First-principles data

When barium lanthanum zinc oxide (BaLa2ZnO5) [#140] is calculated with a learned potential, quasi-harmonic to first order, on a structure that the potential relaxed and DFT didn't, the thermal expansion along c at 300 K by a learned potential is 7.5 10⁻⁶/K.
We ran a learned potential, quasi-harmonic to first order, on a structure that the potential relaxed and DFT didn't on the Li-Er-Pd-Sn compound LiErPdSn [#216] and found that its thermal expansion along c at 300 K by a learned potential is 13.2 10⁻⁶/K.
We ran a learned potential, quasi-harmonic to first order, on a structure that the potential relaxed and DFT didn't on the Ti-Fe-Ga compound Ti3Fe2Ga [#227] and found that its thermal expansion along c at 300 K by a learned potential is 10.2 10⁻⁶/K.
We ran a learned potential, quasi-harmonic to first order, on a structure that the potential relaxed and DFT didn't on titanium nickel hydride (TiNi4H) [#65] and found that its thermal expansion along c at 300 K by a learned potential is 10.2 10⁻⁶/K.
We ran a learned potential, quasi-harmonic to first order, on a structure that the potential relaxed and DFT didn't on hexagonal tungsten silicide and found that its thermal expansion along c at 300 K by a learned potential is 5.1 10⁻⁶/K. In experiments on WSi2 (I4/mmm), the linear thermal expansion coefficient is 11.3 10⁻⁶/K (along c).
We ran a learned potential, quasi-harmonic to first order, on a structure that the potential relaxed and DFT didn't on La3Se4 [I-43d] and found that its thermal expansion along c at 300 K by a learned potential is 15.8 10⁻⁶/K.
When the Mg-Nb-Ni-Ga compound Mg3NbNi8Ga4 [#221] is calculated with a learned potential, quasi-harmonic to first order, on a structure that the potential relaxed and DFT didn't, the thermal expansion along c at 300 K by a learned potential is 14.7 10⁻⁶/K.
We ran a learned potential, quasi-harmonic to first order, on a structure that the potential relaxed and DFT didn't on osmium diantimonide [#58] and found that its thermal expansion along c at 300 K by a learned potential is 5.8 10⁻⁶/K.
When Be2GeO4 [R-3] is calculated with a learned potential, quasi-harmonic to first order, on a structure that the potential relaxed and DFT didn't, the thermal expansion along c at 300 K by a learned potential is 3.2 10⁻⁶/K.
When Ti3Co2Zn [Fd-3m] is calculated with a learned potential, quasi-harmonic to first order, on a structure that the potential relaxed and DFT didn't, the thermal expansion along c at 300 K by a learned potential is 10.3 10⁻⁶/K.
We ran a learned potential, quasi-harmonic to first order, on a structure that the potential relaxed and DFT didn't on SiB2S3 [#204] and found that its thermal expansion along c at 300 K by a learned potential is 1.1 10⁻⁶/K.
We ran a learned potential, quasi-harmonic to first order, on a structure that the potential relaxed and DFT didn't on the Ti-Fe-Ga compound Ti4Fe3Ga [#229] and found that its thermal expansion along c at 300 K by a learned potential is 10.0 10⁻⁶/K.
We ran a learned potential, quasi-harmonic to first order, on a structure that the potential relaxed and DFT didn't on hafnium zirconium nitride (HfZr2N4) [#227] and found that its thermal expansion along c at 300 K by a learned potential is 5.0 10⁻⁶/K.
When boron nitride [#136] is calculated with a learned potential, quasi-harmonic to first order, on a structure that the potential relaxed and DFT didn't, the thermal expansion along c at 300 K by a learned potential is -1.6 10⁻⁶/K. Measurements on BN (hexagonal, P63/mmc) find a linear thermal expansion coefficient of 40 10⁻⁶/K (along c).